| Formula | Symmetry | Case | Theory | Remark | Result |
|---|---|---|---|---|---|
| gas-phase reaction Ti(NH₂)₂Br₂ + NH₃ → Ti(NH₂)₃Br + HBr | - | - | transition-state theory with Eckart tunneling on ωB97M-V//ωB97X-D3(BJ) | this method missed its lab check on rates | log10(k∞/k_coll) at 100 °C -12.2; log10(k∞/k_coll) at 200 °C -10.5; log10(k∞/k_coll) at 300 °C -9.5; log10(k∞/k_coll) at 400 °C -8.7 |
| reaction [CH3][N]1[SiH]2[N]([CH3])[C]12[CH3]* → cyclo[C(CH3)(NCH3)N(CH3)SiH]* on Co(0001) | - | - | RPBE//rev-vdW-DF2 | the path may rise further; it probably has a faster way to split; only an estimate, as no saddle converged; further bonds break past the saddle | activation energy from the adsorbed reactant 1.89 eV; transition-state energy relative to the gas-phase reactant -0.39 eV |
| amorphous Si₃N₄ with NH₂ and NH (rearranged configuration) | - | one impact of a neutral 35 eV Ar atom, θi = 0°, aimed at a spot 0.1 Å from the highest-lying Si atom, trajectory line 0.60 Å from H lying 0.7 Å above the top and 0.66 Å from N lying at the top, T = 0 K, depth counted down from the host's highest atom, negative above it | r²SCAN molecular dynamics | the total energy wasn't well conserved; one trajectory, not a mean; a learned potential made the glass | potential energy change at 30.4 fs 5.56 eV; potential energy change at 40.7 fs 17.56 eV; potential energy change at 63.2 fs 24.83 eV; potential energy change at 101.8 fs 22.66 eV; potential energy change at 171.1 fs 17.51 eV; potential energy change at 200.7 fs 17.83 eV |
| antipolar o-HfO₂ (001) film (Pbca, freestanding, 6 cation layers thick) | - | indexing cell: 10.0 × 5.2 × 5.0 Å, surfaces: bare, defects per 52 Å² cell: 2 La_Hf and 1 V_O, dopant position: second cation layer | PBEsol on r²SCAN+rVV10 geometries | not checked against measurements; includes a lasting rearrangement of the host | reaction energy for La doping that consumes hexagonal La₂O₃ and yields monoclinic HfO₂ 0.203 eV per La; ΔE_vac(doped) − ΔE_vac(undoped) with ΔE_vac taken as dopant-side face minus far face -0.49 eV |
| zinc-blende CdTe | F-43m | Ag on Cd's site next to In on Cd's site, charge 0 | r2SCAN meta-GGA | such values missed their lab check, which had only other elements | initial-state Te 3d BE shift vs. pristine bulk (one atom, 1.6 Å from defect center) 0.16 eV; initial-state Te 3d core-level binding-energy shift relative to the perfect crystal, averaged over 2 atoms 3.6 Å from the defect center -0.25 eV; initial-state Te 3d core-level binding-energy shift relative to the perfect crystal, averaged over 2 atoms 3.7 Å from the defect center 0.33 eV; initial-state Cd 3d core-level binding-energy shift relative to the perfect crystal, averaged over 4 atoms 4.0 Å from the defect center 0.00 eV; initial-state Te 3d BE shift vs. pristine bulk (one atom, 4.8 Å from defect center) -0.28 eV; initial-state Te 3d BE shift vs. pristine bulk (one atom, 4.9 Å from defect center) 0.36 eV |
| CdTe (F-43m) with Na on 3.12% of the Cd sites (4.5×10²⁰ cm⁻³) | - | periodic array of neutral dopants, at the undoped r2SCAN+rVV10 lattice, no spin-orbit coupling | TASK on r²SCAN geometries | the same calculation in HSE06 missed its lab check | increase in the optical gap ΔEg,opt 0.287 eV; optical (conductivity) effective mass of holes 0.662 m0; bare free-carrier plasmon energy 0.970 eV |
| wurtzite GaN | #186 | complex of a B-on-Ga substitution and a Mn-on-Ga substitution, charge -1, spin 5/2, about C1 symmetry, nucleus: Ga with 4 N at 1.90 to 1.96 Å, 3.24 Å from the atom with the most spin | HSE06 hybrid DFT | - | CQ(⁶⁹Ga) -13.1 MHz; η 0.23; ∫(ρ↑ − ρ↓) dV over the atom's Voronoi cell 0.009 electrons; s-orbital spin population in the atom's PAW sphere 0.002 electrons; atomic p spin population ρp (PAW sphere) 0.003 electrons; atomic d spin population ρd (PAW sphere) 0.002 electrons |
| ordered In₀.₅Al₀.₅P | #115 | Nb-on-In substitution | DD-RSH-CAM | - | ZPL (e⁻ capture at q = +1) 1.47 eV; structural relaxation energy after a defect of charge +1 captures an electron 0.16 eV; mean phonon energy ħω for electron capture at q = +1 39 meV; lower bound on the Huang–Rhys factor S for electron capture in charge state +1 4.0; classical NMP barrier (e⁻ capture, initial charge state +1) 2.76 eV; Eem (radiative e⁻ capture, initial charge +1) 1.31 eV |